Simulation summary

| formula | space group | system | functional | mass density [g cm⁻³] | cohesive energy [eV/atom] |
|---|---|---|---|---|---|
| CsNaTl2Cl6 | R3 | - | r2SCAN+rVV10 | 4.48 | 3.01 |
| Rb2AgRhI6 | P-3m1, No. 164 | no spin | r2SCAN+rVV10 | 5.01 | 2.77 |